{"compound": "180° DW on (31-40) in wurtzite-type CuBr", "system": "an IDB* with a kink every 3½ cells, whose step moves those kinks", "method": "LDA on r²SCAN+rVV10 geometries", "remark": "not checked against measurements; the cell's two walls may interact; the functionals may have ended in unlike forms of the wall", "areal energy density of the domain wall [mJ/m²]": 7.3}
{"compound": "wurtzite AlN", "space_group": "P63mc, hexagonal", "system": "defect pair of boron on the aluminum site and a nitrogen monovacancy, charge +2, spin 1/2, about Cs symmetry, nucleus: N with 4 Al at 1.85 to 1.92 Å, 1.85 Å from the atom with the most spin, mean of 2 alike", "method": "PBEsol on HSE06 geometries", "a_iso(¹⁴N) [MHz]": 5.56, "¹⁴N dipolar HFCC A_dip (A∥ = A_iso + 2A_dip) [MHz]": 1.47, "¹⁴N quadrupole coupling constant e²qQ/h [MHz]": 0.53, "site spin magnetisation (Voronoi-cell integration) [electrons]": 0.029}
{"compound": "InGaZnO4", "space_group": "P2/m", "system": "Re on Ga's site, Ga and Zn ordered in rows, charge +1, spin 3/2, about C1 symmetry, nucleus: Re with 5 O at 1.92 to 2.09 Å, part of the defect and with the most spin", "method": "PBEsol on HSE06 geometries", "site spin magnetisation (Voronoi-cell integration) [electrons]": 1.948}
{"compound": "B-Nb2O5", "system": "silver on the niobium site, with the pure elements as reservoirs", "method": "rev-vdW-DF2 with HSE06 band edges", "remark": "not checked against measurements", "E_form (EF at midgap) [eV]": 11.32, "stable charge state q at midgap EF [e]": -2}
{"compound": "a single H adatom on monolayer MoSe2", "method": "HSE06+D3(BJ)//r²SCAN+rVV10", "remark": "not checked against measurements", "adsorption energy relative to the free atom (negative = bound) [eV]": -1.098}
{"compound": "SiF2CH3* → CH3* + SiF2* on the Si-terminated ZrSi2(021) surface (c < a < b)", "method": "rev-vdW-DF2", "remark": "this method missed its lab check", "activation barrier relative to the adsorbed reactant [eV]": 1.59}
{"compound": "amorphous ternary oxide containing indium and zinc in a mole ratio of 5 to 1", "system": "O atom (bonded to 3 In and 1 Zn; 3.47 Å from the defect) at two interstitial H from a split H2 (charge 0; as one H on metal and a hydroxyl; the metals nearest to either H are In at 1.8 Å, Zn at 2.3 Å, Zn at 2.4 Å, In at 2.8 Å and In at 2.8 Å)", "method": "r2SCAN meta-GGA", "remark": "not checked against measurements; a learned potential made the glass; with the core hole its sign may differ", "initial-state O 1s binding energy relative to the average for oxygen in the defect-free film [eV]": 0.46, "initial-state O 1s core-level binding energy shift relative to the same atom in the defect-free structure [eV]": 0.10}
{"compound": "Bi-substituted Si3Ge (P-4m2, 3.12% of Ge atoms replaced, dopant density 3.8×10²⁰ cm⁻³)", "system": "ordered alloy, periodic array of neutral dopants, at the undoped r2SCAN lattice, no spin-orbit coupling", "method": "r2SCAN meta-GGA", "remark": "not checked against measurements", "number of free electrons donated by each dopant atom": 1}
{"compound": "amorphous Ga-Zn oxide (Ga:Zn = 1:1)", "system": "O atom (bonded to 2 Ga and 1 Zn; 2.94 Å from the defect) at interstitial H (charge -1; as H on metal; nearest metals Ga at 1.6 Å, Zn at 2.1 Å, Ga at 2.9 Å, Zn at 3.0 Å and Zn at 3.3 Å)", "method": "r2SCAN meta-GGA", "remark": "not checked against measurements; a learned potential made the glass; usually not the lowest form at this charge; without the cell's charged background, about 0.2 eV higher per unit of positive charge; with the core hole its sign may differ", "initial-state O 1s binding energy relative to the average for oxygen in the defect-free film [eV]": 0.17, "initial-state O 1s core-level binding energy shift relative to the same atom in the defect-free structure [eV]": -0.06}
{"compound": "TaC", "space_group": "Fm-3m, cubic", "system": "S bound to the C vacancy, S next to 6 Ta and 12 C", "method": "RPBE on rescaled r²SCAN geometries", "remark": "not checked against measurements; the small cell strains the interstitial, raising its energy", "interstitial S–vacancy binding energy without zero-point correction (positive = attractive) [eV]": 5.52, "vacancy trap binding energy for the sulfur interstitial (attraction positive, r2SCAN ZPVE included) [eV]": 5.52}
{"compound": "hydroxyl-terminated wurtzite ZnO(0001) with bridging OH at a surface density of 5.6 nm⁻²", "system": "Si atom (bonded to 3 H and Si, and to O of the surface) of intact adsorbed Si2H6, coverage 0.92 per nm²", "method": "r²SCAN ΔSCF on r²SCAN+rVV10 geometries", "remark": "not checked against measurements; the slab has an unscreened polarization field; at best metastable, as a reacted form is lower; a bond of the surface opens", "Si 2p3/2 BE shift (reference: Si attached to Si and 3 H in Si2H6 vapor) [eV]": -2.39, "initial-state contribution to the Si 2p3/2 core-level shift relative to Si bonded to 3 H and Si in gas-phase Si2H6 [eV]": -0.69, "Si 2p3/2 BE shift due to final-state effects (ref. Si bound to 3 H and Si in Si2H6 vapour) [eV]": -1.70}
{"compound": "interstitial oxygen near the SiO2/Si(111) heterointerface", "system": "0.6 Å into the Si from interface 1, bonded to 2 Si at charge 0, bonded to 2 Si at charge -2", "method": "TASK", "remark": "one site in one model; one charge is only metastable; its rebonding leaves an atom further out short of a bond; the same calculation in HSE06 missed its lab check", "0/-1 trap level above the silicon valence band edge [eV]": 3.63}
{"compound": "C", "space_group": "Fd-3m", "system": "Sr on C's site, charge +1, 3 unpaired electrons, no free-carrier scattering, 1e20 defects/cm³, 300 K, relaxation-time approximation", "method": "PBEsol (partly with r²SCAN force constants) + T-matrix and Boltzmann transport", "remark": "the same calculation in r2SCAN missed its lab check on dopants that give free carriers; leaves out scattering by the defect's spin or reorientation; from a small supercell, whose images affect the defect strongly", "vibrational frequency below which modes carry 50% of the phonon heat flux [THz]": 11, "phonon mean free path ℓ at which the normalised accumulated κ is 50% [nm]": 130}
{"compound": "parallel bilayer of MoSi2N4 in AbBcBbA AbBcBbA stacking", "system": "under a vertical pressure of 8 GPa, sites lettered from the bottom, anions in capitals", "method": "optB86b-vdW", "remark": "not checked against measurements", "energy (enthalpy) relative to AbBcBbA BcCaCcB stacking [meV per unit cell]": 212.70, "spacing of the atomic planes bounding the van der Waals gap [Å]": 2.977}
{"compound": "vitreous Hf2Si2O5N2", "system": "one H2O molecule", "method": "r²SCAN+rVV10", "remark": "not checked against measurements; a learned potential made the glass; for the intact gas, which may also react with the glass; may be too low, as a cell with no path isn't counted; in some cells the gas reacts beyond the saddle, or a lower path may be missing", "activation energy for permeation, from the gas phase to the top of the easiest path through the glass (median of 4 cells) [eV]": 1.76, "median ZPE-corrected permeation barrier over 4 cells, from the free gas to the highest point of the easiest path through the amorphous network [eV]": 1.90, "overall diffusion barrier along the optimal minimum-energy path (MEP) through the glass, referenced to the lowest-energy site (4-cell median) [eV]": 2.89, "diffusion barrier height ΔE‡ + ΔZPE (highest point of the easiest path through the glass minus the lowest site, median of 4 cells) [eV]": 2.92}
{"compound": "monoclinic HfO2", "space_group": "P21/c, monoclinic", "system": "defect pair of calcium on the hafnium site and nitrogen on the oxygen site, charge -2, spin 1/2, on the O site with 4 Hf at a mean 2.20 Å, about C1 symmetry, nucleus: O with 3 Hf at 2.04 to 2.17 Å, 2.77 Å from the atom with the most spin", "method": "HSE06 hybrid DFT", "Np↑ − Np↓ in the atom's PAW sphere [electrons]": 0.027}
{"compound": "La- and Cl-doped o-ZrO2 (Pca2₁), La on 3.12% of cation sites and Cl on 1.56% of anion sites", "system": "stress-free, one quasi-random Zr31LaO63Cl cell, uniform polarization reversal through the tetragonal structure", "method": "r²SCAN+rVV10", "remark": "not checked against measurements", "barrier height for polarization switching [meV per formula unit]": 55.9, "energy difference between the reversed and initial states at fixed dopant positions [meV per formula unit]": 11.5, "half the switched polarization along c [μC cm⁻²]": 51.9}
{"compound": "HfSiO4", "space_group": "I41/amd", "system": "P on Si's site next to Ti on Hf's site, charge -3, spin 1, about C1 symmetry, nucleus: O with 1 Si at 1.60 Å, 1 Ti at 2.10 Å and 1 Hf at 2.13 Å, 2.1 Å from the atom with the most spin", "method": "r²SCAN on HSE06 geometries", "¹⁷O quadrupolar coupling constant CQ [MHz]": -2.56, "site spin magnetisation (Voronoi-cell integration) [electrons]": 0.042}
{"compound": "amorphous In-Ga-Zn oxide (In:Ga:Zn = 1:2:1)", "system": "O atom (bonded to 2 In and 1 Ga at 1.81 to 2.12 Å), defect-free, quenched sample 5", "method": "r²SCAN with semicore states", "remark": "such values missed their lab check; a learned potential made the glass", "¹⁷O NMR quadrupolar coupling parameter C_Q [MHz]": 4.40}
{"compound": "free-standing Hf0.5Zr0.5O2 slab (parent phase: polar orthorhombic Pca21, orientation: (001), cation layers: 6)", "system": "polar axis c, Hf and Zr in alternate planes, 1×2 cell, with 2 × (OH⁻ added on the positive face and H⁺ added on the negative face), doped with 2 Sc for Hf and 1 O vacancy per 53 Å² cell, dopants in the middle layers", "method": "r²SCAN+rVV10", "remark": "not checked against measurements", "dopant-induced mean bond-vector change of cation layer 1 (layers counted from the polarization's positive face) [Å]": 0.03, "dopant-induced mean bond-vector change of cation layer 2 (layers counted from the polarization's positive face) [Å]": 0.04, "dopant-induced mean bond-vector change of cation layer 3 (layers counted from the polarization's positive face) [Å]": 0.16, "dopant-induced mean bond-vector change of cation layer 4 (layers counted from the polarization's positive face) [Å]": 0.31, "dopant-induced mean bond-vector change of cation layer 5 (layers counted from the polarization's positive face) [Å]": 0.50, "dopant-induced mean bond-vector change of cation layer 6 (layers counted from the polarization's positive face) [Å]": 0.48}
{"compound": "reaction Hdmap* → dmap* + H* on Al/Cu-terminated η2-CuAl(001) (axes b < c < a)", "system": "Hdmap: 1-dimethylamino-2-propanol, dmap: 1-dimethylamino-2-propoxide", "method": "r²SCAN+rVV10//rev-vdW-DF2", "remark": "not checked against measurements", "reaction energy relative to isolated adsorbed species, without coadsorbate interactions [eV]": -0.96}
{"compound": "anatase TiO2:Y,W (2 Y and 1 W at Ti sites, 16-formula-unit cell)", "system": "lowest arrangement found, stress-free, space group P1, the ideal anatase cell's axes a ≤ b", "method": "DFT-LDA", "remark": "the same calculation in r2SCAN+rVV10 missed its lab check; the cell is polar, so this may be a frozen ferroelectric's response", "ω_soft (E ∥ a) [cm^-1]": 245, "polar soft-mode frequency ωSM along b [cm^-1]": 249, "soft-mode frequency along the c axis [cm^-1]": 287, "fractional soft-mode contribution to ε_ion along a": 0.25, "soft-mode share of the b-axis lattice permittivity": 0.41, "proportion of the ionic dielectric response along c arising from the soft phonon": 0.10}
{"compound": "amorphous indium gallium zinc oxide with an atomic ratio of In:Ga:Zn = 2:3:1", "system": "O atom (bonded to 1 In and 2 Ga; 2.98 Å from the defect) at an O vacancy (charge 0; the missing O was bonded to 1 In, 2 Ga and 1 Zn; nearest metals In at 1.6 Å, Ga at 1.7 Å, Ga at 2.3 Å, Zn at 2.8 Å and Ga at 3.4 Å)", "method": "HSE06 on r²SCAN geometries", "remark": "such values missed their lab check; a learned potential made the glass", "¹⁷O NMR quadrupolar coupling parameter C_Q [MHz]": 6.00}
{"compound": "SiC", "space_group": "F-43m", "system": "Al on Si's site at the C core of the 90° Shockley partial, Burgers vector 1/6⟨112⟩, line along ⟨110⟩, glide plane (111), core structure: glide set, with the double-period reconstruction, one defect per 12.3 Å of line", "method": "HSE06 on r²SCAN geometries", "remark": "the same calculation in r2SCAN missed its lab check in Si", "dislocation binding energy of the defect with charge -1, positive if attractive [eV]": 0.51}
{"compound": "amorphous ternary oxide containing gallium and zinc in a mole ratio of 1 to 5", "system": "O atom (bonded to 1 Ga and 2 Zn; 2.98 Å from the defect) at an O vacancy with one H 2.8 Å away (charge -1; as H on metal; the missing O was bonded to 1 Ga and 2 Zn; the metals nearest to the vacant site are Zn at 1.5 Å, Ga at 1.6 Å, Zn at 1.9 Å, Zn at 3.2 Å and Zn at 3.5 Å)", "method": "r2SCAN meta-GGA", "remark": "such values missed their lab check; a learned potential made the glass; metals trap two of the electrons, and in HSE06 such forms are almost never as stable as charge +1", "¹⁷O NMR quadrupolar coupling parameter C_Q [MHz]": 4.69, "electric field gradient asymmetry parameter": 0.83}
{"compound": "hydroxylated rutile SnO2(110) with surface densities of 4.7 terminal and 4.7 bridging OH per nm²", "system": "C atom (in C4H12N2Sn; bonded to 3 H and N; one of 4 alike) of the adsorbed product of the step O-H* + O-Sn(NMe2)3* → (O)2Sn(NMe2)2* + HNMe2 (earlier: Sn(NMe2)4 binds at O-H and loses NMe2 as HNMe2), coverage 0.78 per nm²", "method": "r²SCAN on r²SCAN+rVV10 geometries", "remark": "the product may have lower forms", "net Bader charge of the carbon atom in the ground state [e]": 0.40, "Bader charge of C with the core hole (hole charge included) [e]": -0.74, "adsorbate Bader electron gain in the core-hole state (overstates charge transfer)": 0.14, "full span of initial-state C 1s XPS shifts within the set of like atoms (highest − lowest) [eV]": 0.30}
{"compound": "Si(111), with one H on each top Si atom", "system": "ordered monolayer of the alkene C13H24 (Si-H* + R-CH=CH2 → Si-CH2CH2R*, R = undec-10-enyl), 3.13 molecules per nm², 2 per cell", "method": "BEEF-vdW on rev-vdW-DF2 geometries", "remark": "not checked against measurements", "average reaction energy per adsorbate (uncoated surface and gas as reference, negative = favourable) [eV]": -1.83}
{"compound": "amorphous In-Zn oxide (In:Zn = 1:5)", "system": "O atom (of a hydroxyl; neighbours Zn at 2.04 Å (which has 4 O), Zn at 2.06 Å (4 O), In at 2.47 Å (6 O); H at 0.989 Å; 0.99 Å from the defect) at interstitial H (charge +1; as a hydroxyl; nearest metals Zn at 2.4 Å, Zn at 2.4 Å, Zn at 2.5 Å, In at 2.7 Å and Zn at 2.7 Å), 1 eV broadening, energy scale calibrated to ZnO's measured peak", "method": "r²SCAN with half a core hole", "remark": "not checked against measurements; a learned potential made the glass", "O K-edge XANES peak height (absolute cross section, peak 1 of 3) [Mb]": 0.95, "O K-edge XAS intensity at the top of peak 2 of 3 (as a cross section) [Mb]": 1.58, "absolute height of the 3rd of 3 oxygen K-edge absorption peaks [Mb]": 0.51}
{"compound": "W2C", "space_group": "P-31m", "system": "Mn migration by the vacancy mechanism, on W's site, paired with a vacancy of W, rich limits set by the pure elements or spontaneous vacancies, ignoring other compounds", "method": "RPBE on r²SCAN geometries", "remark": "the same calculation in r2SCAN missed its lab check; a lower path may be missing; diffusion in real samples may be far faster", "Q with thermal equilibrium vacancies (W-rich limit) [eV]": 3.89, "Q with thermal equilibrium vacancies (C-rich limit) [eV]": 3.84}
{"compound": "amorphous ternary oxide containing indium and zinc in a mole ratio of 2 to 1", "system": "O atom (bonded to 3 In and 1 Zn; 2.73 Å from the defect) at an O vacancy holding one H (charge -1; as H on metal; the missing O was bonded to 3 In; nearest metals In at 1.8 Å, In at 2.1 Å, In at 2.7 Å, In at 3.5 Å and In at 3.6 Å)", "method": "r2SCAN meta-GGA", "remark": "not checked against measurements; a learned potential made the glass; it may ionize in a larger cell; metals trap two of the electrons, and in HSE06 such forms are almost never as stable as charge +1; without the cell's charged background, about 0.2 eV higher per unit of positive charge; with the core hole its sign may differ", "initial-state O 1s binding energy relative to the average for oxygen in the defect-free film [eV]": -0.10, "initial-state O 1s core-level binding energy shift relative to the same atom in the defect-free structure [eV]": 0.02}
{"compound": "amorphous indium gallium zinc oxide with an atomic ratio of In:Ga:Zn = 1:4:1", "system": "O atom (bonded to 2 Ga and 1 Zn; 3.12 Å from the defect) at interstitial H (charge +1; as a hydroxyl; nearest metals Ga at 2.4 Å, In at 2.8 Å, Ga at 2.8 Å, Ga at 3.0 Å and In at 3.1 Å)", "method": "r2SCAN meta-GGA", "remark": "not checked against measurements; a learned potential made the glass; without the cell's charged background, about 0.2 eV higher per unit of positive charge; with the core hole its sign may differ", "initial-state O 1s binding energy relative to the average for oxygen in the defect-free film [eV]": 0.50, "initial-state O 1s core-level binding energy shift relative to the same atom in the defect-free structure [eV]": 0.17}
{"compound": "gas-phase DEA channel NbF5(thf) + e⁻ → F⁻ + NbF4(thf)", "system": "thf: tetrahydrofuran", "method": "r²SCAN-D4//ωB97X-D3(BJ)", "remark": "not checked against measurements", "thermochemical onset at 0 K [eV]": 2.40}